Crystal	Case	Theory	Remark	Interlayer spacing between the facing atomic planes [Å]	Electrostatic potential step (vacuum above minus below) [mV]	Interlayer shear mode of rigid layers [cm-1]	Interlayer breathing mode of rigid layers [cm-1]	Mean electrostatic potential at the upper layer's atoms minus the lower's [mV]	Electron transfer from the lower layer to the upper [×10¹² cm⁻²]
bilayer of HfSSe (Se-Hf-S from the bottom) on HfSSe (S-Hf-Se from the bottom) in AbC AcB stacking	sites lettered from the bottom, anions in capitals	r2SCAN+rVV10	not checked against measurements	3.203	65.5	12.7	28.1	55.0	-1.51